Computed values

Task: estimate the DFT (PBE) result for YInAl2O6 in R32.
Answer: hole effective mass (harmonic mean over directions) 0.750 mₑ